First-principles data

* hexagonal CaMg₂GaN₃ (P6₃/mmc, no. 194): r2SCAN atomic volume 12.6 Å³/atom
* Sr2TaSbO6 (Pc), no spin: r2SCAN atomic volume 14.9 Å³/atom